DFT results

With HSE06, we obtain for the (110) surface of Ga-III (I4/mmm) (18.0 Å film) (remark: doubtful: it includes the strain energy of another functional's geometry) a surface energy γ of 0.55 J/m². When Ga (Cmce) is measured, the mean surface energy is 0.77 J/m² (293 K).
With SCAN, we obtain for the (010) surface of NaAlSe₂ (C2/c, no. 15) (film thickness 13.2 Å) (remark: doubtful: it includes the strain energy of another functional's geometry) a surface energy γ of 0.16 J/m².
With PET-OMat-S (machine-learned potential), we obtain for the (010) surface of Fe₅Si (Cmmm, no. 65) (film thickness 17.7 Å) a surface energy γ of 2.76 J/m².
Calculations on the (112̄0) surface of O3-type NaTiS₂ (film thickness 3.5 Å) with r²SCAN yield a surface energy γ of 0.51 J/m².
With r²SCAN, we obtain for the (010) surface of ScTeSe (Cmcm, no. 63) (film thickness 14.5 Å) a surface energy γ of 0.55 J/m².
With GGA-PBEsol, we obtain for the (010) surface of BaInTaO5 (C2/c) (9.7 Å film) a surface energy γ of 1.86 J/m².
With GGA-PBEsol, we obtain for the (100) surface of Rh₈Co (I4/mmm, no. 139) (film thickness 8.0 Å) (remark: not the ground state) a surface energy γ of 2.83 J/m².
Calculations on the (110) surface of post-perovskite CaIrO₃ (film thickness 6.0 Å) with BLYP (remark: doubtful: it includes the strain energy of another functional's geometry) yield a surface energy γ of 1.26 J/m².
With r²SCAN+SOC, we obtain for the (101) surface of TaNb₄Mn₅ (P4/mmm, no. 123) (film thickness 8.9 Å) (remark: doubtful: it includes the strain energy of another functional's geometry) a surface energy γ of 3.45 J/m².
Calculations on the (001) surface of Ta₆WMo₅ (Immm, no. 71) (film thickness 13.5 Å) with EAM (force field) yield a surface energy γ of 2.11 J/m².
With r²SCAN+D3(BJ)-ATM, we obtain for the (100) surface of SrRuSb₂ (P4/nmm, no. 129) (film thickness 4.4 Å) a surface energy γ of 0.89 J/m².
With HSE06, we obtain for the (100) surface of MgTl₂SiSe₄ (I4̄2m, no. 121) (film thickness 7.9 Å) a surface energy γ of 0.13 J/m².
Calculations on the (100) surface of AlZrTaO6 (P42nm) (9.3 Å film) with LDA (remark: doubtful: it includes the strain energy of another functional's geometry) yield a surface energy γ of 1.62 J/m².
With LDA, we obtain for the (010) surface of Ca3Al2Si2 (Immm) (8.9 Å film) (remark: doubtful: it includes the strain energy of another functional's geometry) a surface energy γ of 1.03 J/m².
Calculations on the (112̄0) surface of NiAgAl₃ (R3m, no. 160) (film thickness 8.5 Å) with MACE-MPA-0 (machine-learned potential) yield a surface energy γ of 1.04 J/m².
With SCAN, we obtain for the (110) surface of AlAs (film thickness 8.0 Å) (remark: doubtful: it includes the strain energy of another functional's geometry) a surface energy γ of 0.87 J/m².
Calculations on the (100) surface of V₄NiGa (Cmmm, no. 65) (film thickness 3.9 Å) with HISS (remark: doubtful: it includes the strain energy of another functional's geometry) yield a surface energy γ of 2.55 J/m².
Calculations on the (001) surface of BaCuAs (P2₁3, no. 198) (film thickness 6.6 Å) with r²SCAN yield a surface energy γ of 0.62 J/m².
Calculations on the (010) surface of Sc5Se4S (Immm) (5.3 Å film) with GGA-PBEsol yield a surface energy γ of 0.41 J/m².
Calculations on the (112̄0) surface of MoRu₂Co (P6̄m2, no. 187) (film thickness 4.0 Å) with WC (remark: doubtful: it includes the strain energy of another functional's geometry) yield a surface energy γ of 3.06 J/m².
Calculations on the (110) surface of HfPd₅In₄ (P4/mmm, no. 123) (film thickness 9.4 Å) with GGA-PBEsol yield a surface energy γ of 1.04 J/m².
Calculations on the (010) surface of Ir2Sn3 (C2/c) (12.0 Å film) with r²SCAN+rVV10 (remark: doubtful: it includes the strain energy of another functional's geometry) yield a surface energy γ of 1.33 J/m².
Calculations on the (11-20) surface of BaGeOsO6 (P312) (7.7 Å film) with vdW-DF (remark: doubtful: it includes the strain energy of another functional's geometry) yield a surface energy γ of 0.55 J/m².
With EAM (force field), we obtain for the (11-20) surface of hcp Au (P63/mmc) (8.5 Å film) a surface energy γ of 1.50 J/m². Experiment gives Au (Fm-3m) a mean surface energy of 1.39 J/m² (at melting point).